Computed values

When an orthorhombic NiPt2Co(110) slab in Pmm2, orthorhombic (d_slab = 6.5 Å) is calculated with HSE, the electron work function is 4.90 eV.

We ran HSE on In4Ga4As3Sb5 in Pmm2 and found that its computed energy separation between the highest filled and lowest empty states is 0.158 eV.

We ran rVV10 on a sheet of Bi2Se2Te in R3m (2 layers) and found that its cleavage energy is 0.44 J m-2.

We ran HSE on the neutral point defect O_i in hexagonal Ti5Ge3N in P6_3/mcm, hexagonal (36 atoms per supercell) and found that its DOS within ~0.4 eV of E_F is 0.358 states/eV per atom.